Calculated properties

DFT-r2SCAN run on 2H-tungsten diselenide, H interstitial complexed with Cl at the Se position (Hᵢ–Cl_Se), 2H polytype, experimental lattice constants, charge state 0 (remark: such values missed their lab check, which had only other elements) finished: mean initial-state W 4f binding energy shift of 2 atoms at 4.0 Å from the defect centre, relative to the pristine crystal = -0.01 eV, mean initial-state Se 3d binding energy shift of 2 atoms at 4.6 Å from the defect centre, relative to the pristine crystal = -0.11 eV, mean initial-state Se 3d binding energy shift of 2 atoms at 4.7 Å from the defect centre, relative to the pristine crystal = 0.10 eV, initial-state chemical shift of the tungsten 4f binding energy for one atom 5.1 Å from the centre of the defect, referenced to the perfect lattice = -0.09 eV